amorphous InGaO_x (In/Ga = 1/1), O atom (neighbours Ga at 1.82 Å (which has 4 O), Ga at 1.84 Å (4 O), In at 2.24 Å (6 O); 1.98 Å from the defect) at an O vacancy (charge +2; the missing O was bonded to 1 In and 2 Ga; nearest metals Ga at 2.2 Å, Ga at 2.3 Å, In at 2.5 Å, Ga at 2.8 Å and Ga at 3.6 Å) by HSE06 ΔSCF on r2SCAN geometries (remark: not checked against measurements; a learned potential made the glass; without the cell's charged background, about 0.2 eV higher per unit of positive charge) => core-level O 1s binding-energy shift (relative to its element's mean in the defect-free film) 1.28 eV
α-cristobalite SiO<sub>2</sub>(101) with 4.9 single silanols per nm², after adding 4.9 HCl per nm², one impact of a neutral 50 eV Ar atom, incident along the normal, aimed at a point 0.1 Å from the highest Si atom, on a line that passes 1.42 Å from Cl 2.3 Å above the top and 0.07 Å from H 0.8 Å above the top, slab at 0 K, depths below the host's highest atom, negative above it by r2SCAN molecular dynamics (remark: one trajectory, not a mean) => depth of the projectile (at 0.8 fs) -5.68 Å, depth of the projectile (at 5 fs) -5.03 Å, depth of the projectile (at 9.2 fs) -4.38 Å, depth of the projectile (at 13.4 fs) -3.74 Å, depth of the projectile (at 17.7 fs) -3.12 Å, depth of the projectile (at 22.4 fs) -2.52 Å
rearranged form of bare monoclinic ZrO2(001), recoil ejection of O from the surface, kick along the outward normal to the O atom, which has 3 O-Zr bonds to the surface and lies 1.62 Å below the highest atom, 1.07 nm² cell at 0 K, one trajectory after a recoil of 12.44 eV by r2SCAN molecular dynamics => force pulling the O back (at 40.57 fs) 1.92 eV/Å, force pulling the O back (at 50.78 fs) 1.29 eV/Å, force pulling the O back (at 62.64 fs) 0.86 eV/Å, force pulling the O back (at 78.47 fs) 0.55 eV/Å, force pulling the O back (at 96.2 fs) 0.22 eV/Å
metal-insulator-metal stack (amorphous Al<sub>2</sub>O<sub>3</sub>, Mo(110) electrodes, O excess of 6.2 atoms/nm²), O atom (bonded to 2 Al at 1.81 to 1.84 Å and 1 Mo at 2.16 Å; 2.7 Å from the defect's centre; 1.9 Å into the amorphous Al2O3 from the electrode's outer plane) at interstitial O (1.1 Å outside the electrode's outer plane) in a stack by r2SCAN ΔSCF (remark: atoms' shifts narrowly missed their lab check; one small model of the interface; the stack has a lower, rebuilt form; the shift's zero is unsure by a few tenths of an eV) => core-level O 1s binding-energy shift (relative to the mean line 3 to 5.5 Å from the metal in the amorphous Al2O3 without the defect) -1.51 eV